According to transition-state theory on ωB97M-V//r²SCAN+rVV10, the reaction C4H11O3Si* + H2O → Si(nBu)(OH)3 + OH* at a full inhibitor layer of butyltrihydroxysilane (bound by Si(nBu)(OH)3 + OH* → SiC4H11O3* + H2O; 4.2 per nm²) on amorphous HfO2 with 6.7 OH/nm² (1.19 nm² cell, gas at 10 Pa) (remark: r2SCAN+rVV10 missed its lab check on layers' densities and losses; one patch of a glass that a learned potential made; the reference surface relaxed to a lower form) has an Arrhenius activation energy for desorption of the gaseous product at 250 °C of 1.41 eV and a decadic logarithm of the rate constant for release of the gaseous product from the surface in s⁻¹ at 250 °C of 7.5.